Calculated properties

With ωB97X-D3(BJ), we obtain for gaseous Ta(SH)3⁺ (doublet, cation of: tris(sulfanyl)tantalum) a distance from central Ta to ligand S of 2.289 Å and a S–Ta–S valence angle of 120 °.